First-principles data

Ta2VO6 (P42/mnm, No. 136), Au_Ta center, on 1 of 8 sublattice sites by r²SCAN (remark: not the ground state) -> total spin moment ms of the cell 8 μB, max. atomic spin moment ms 1.709 μB